DFT (LDA) predicts that the zirconium cobalt germanide ZrCoGe (P4/nmm, no. 129) (remark: doubtful: it includes the strain energy of another functional's geometry) has an E_f of -0.78 eV atom⁻¹.
DFT (r2SCAN) predicts that Mg4Pt2Ag intermetallic (R-3m, no. 166) has an E_f of -0.64 eV atom⁻¹.
WC predicts that Y3Pt2Ni intermetallic (P4/mmm, no. 123) has an E_f of -0.91 eV atom⁻¹.
hybrid DFT (HSE06) gives the hafnium titanium vanadium oxide HfTi2VO8 (Immm, no. 71) (remark: doubtful: it includes the strain energy of another functional's geometry) an E_f of -3.10 eV atom⁻¹.
MS-B86bl gives the potassium rhodium phosphide KRh2P2 (I4/mmm, no. 139) (remark: doubtful: it includes the strain energy of another functional's geometry) an E_f of -0.72 eV atom⁻¹.
DFT (r2SCAN) predicts that Ir3Co4 (I4/mmm) has an E_f of 0.05 eV atom⁻¹.
hybrid DFT (HSE06) gives CsTiO6I (P312, no. 149) an E_f of -1.54 eV atom⁻¹.
hybrid DFT (HSE06) predicts that Sc4SiTe3 (I4/mmm, no. 139) (remark: doubtful: it includes the strain energy of another functional's geometry) has an E_f of -1.19 eV atom⁻¹.
MACE-MPA-0 (machine-learned potential) predicts that Ru6CuRhAl16 (C2/m) has an E_f of -0.61 eV atom⁻¹.
WC predicts that TaRhAl2 intermetallic (P4/mmm, no. 123) (remark: doubtful: it includes the strain energy of another functional's geometry) has an E_f of -0.64 eV atom⁻¹.
hybrid DFT (HSE06) gives Ag2InGa2Sn3 intermetallic (C222, no. 21) (remark: doubtful: it relaxed to a cell whose proportions differ from the given one's by over 8%) an E_f of 0.12 eV atom⁻¹.
PET-OMat-S+D3(BJ) (machine-learned potential) predicts that the scandium gallium indium nitride ScGaIn2N4 (Pm, no. 6) has an E_f of -0.59 eV atom⁻¹.